monoclinic RbPrBeF6 (P2_1/m); r2SCAN meta-GGA; m_e* at 7° from [101]: 0.78 m_0; b-axis electron effective mass: 0.87 m_0; m_e* at 15° from [10−1]: 1.1 m_0
Zn2VWO6 (P21/c); r²SCAN+U; b-axis electron effective mass: 1.3 m_0; electron effective mass at 3° from the a axis: 1.4 m_0; electron effective mass m_e* at 3° from the (001) normal: 13 m_0